Calculated properties

Crystal & Case & Method & Bader charge of the reacting W atom at the transition state [e] & Bader charge of the reacting O atom at the transition state [e] & Bader charge of the reacting Mo atom at the transition state [e] & Bader charge of the reacting Cl atom at the transition state [e] \\
\hline
bare W(110) surface & reaction [C3H5O]* + MoCl5 → Cl* + [C3H5O]MoCl4 at a full inhibitor layer of acetone (bound by acetone → C3H5O* + ½ H2; 4.7 per nm²), lateral cell area: 1.48 nm² & r²SCAN+rVV10 & 0.24 & -1.19 & 1.87 & -0.63 \\